Simulation summary

cubic SmH2(311) surface, 8.2 Å thick by DFT-PBEsol => surface energy 1.3 J/m²
ThOPo (P4/nmm), sheet, layer count 2 by r2SCAN+rVV10 => electron affinity 4.3 eV
LaPdGeP (P4/nmm) by PET-OMat-S (machine-learned potential) => elastic constant C44 33.73 GPa, Poisson's ratio (Hill average) 0.305, longitudinal speed of sound in a polycrystal 4.367 km/s, transverse speed of sound in a polycrystal 2.315 km/s, elastic Debye temperature 276.7 K
B20 RuGe (P2_13), Cl_{Ge}, 1 out of 16 by r2SCAN+D3(BJ) => net spin moment of the cell 1 μB, largest spin moment on one atom 0.224 μB
Mg3PdAu (Cmcm), (110) surface, 9.0 Å film by DFT-PBEsol => work function 3.8 eV
ThPd2Ge2(100) surface (I4/mmm), 4.3 Å thick by MS-PBEl => work function 4.3 eV
MgCu2Zn4 (I4/mmm), neutral V_{Zn}, periodic cell with 28 atoms by DFT-PBEsol => density of states within about 0.4 eV of the Fermi level 0.293 states/eV per atom
MgSc2Ir, (110) film, about 9 Å thick (on the ordered crystal's own axes) by DFT-PBEsol => work function 3.6 eV
GeSi5(100) surface (Pmn2_1), 7.7 Å thick hydrogen-passivated film by hybrid DFT (HSE06) => distance between the film's outermost nuclei other than H 5.834 Å, shortest distance between two atoms other than H 2.340 Å
Ta2NbAsP2(010) surface (Amm2), 14.9 Å thick by vdW-DF => work function 4.3 eV
Ag7Al (P-1), neutral Ag_{i}, periodic cell with 24 atoms by r2SCAN+D3(BJ) => density of states within about 0.4 eV of the Fermi level 0.245 states/eV per atom
Hf3PtS8 (P2/m), sheet, layer count 2 by rVV10 => electron affinity 5.3 eV
theta-Al2O3 (C2/m), H_{O} (site 1 of 3), dopant: H, 2.78% by DFT (r2SCAN) => net spin moment of the cell 1 μB, largest spin moment on one atom 0.111 μB
Pd5AuAl6(001) surface (P2/m), 13.0 Å thick by DFT (r2SCAN) => mean distance to the nearest neighbour 2.599 Å, distance between the film's outermost nuclei 11.08 Å, shortest distance between two atoms 2.515 Å
CuMnBiSe3 (P2_1/m) by DFT (r2SCAN) (remark: not the ground state) => volume 23 Å³ per atom
CuCdAlS3(010) surface (Cm), 5.7 Å thick by r2SCAN+D3(BJ)-ATM => electron affinity 3.8 eV
eta-Mn3N2 (I4/mmm), (110) surface, 7.9 Å film by DFT (r2SCAN) (remark: not the ground state) => net moment 2.3 μB per atom
V11Ir(001) surface (Immm), 6.2 Å thick by r2SCAN+SOC => work function 4.8 eV
Hf2TiSnTe6S2 (P2/m) by r2SCAN+D3(BJ) => mean distance from S to its 3 nearest neighbours 2.492 Å, mean distance from Te to its 3 nearest neighbours 2.889 Å
ordered Ga0.5Al0.5N(010) surface (Cm), 4.7 Å thick by DFT (r2SCAN) => surface energy 2.3 J/m²
La8As3PSe4 (R-3m), Br substituting for Se (site 1 of 2), 1 in 8 by DFT-PBEsol => density of states within about 0.4 eV of the Fermi level 0.449 states/eV per atom
Rb2SSe2 (Cmc2_1) by DFT (r2SCAN) => mean electron mass 0.55 electron masses
LiSnBr3, neutral V_{Sn} in a sheet, periodic cell with 20 atoms by hybrid DFT (HSE06) (remark: doubtful) => calculated widest gap near the Fermi level 1.899 eV
Mn6Ge2P(10-10) surface (P-62m), 21.9 Å thick by hybrid DFT (HSE06) => calculated band gap 0.0 eV